We ran DFT (PBEsol) on V2MoRu [P4/mmm] and found that its elastic constant C13 is 157.0 GPa, its elastic constant C33 is 472.6 GPa, its elastic constant C44 is 98.31 GPa, its Poisson's ratio (Hill average) is 0.300, its longitudinal speed of sound in a polycrystal is 6.797 km/s and its transverse speed of sound in a polycrystal is 3.631 km/s.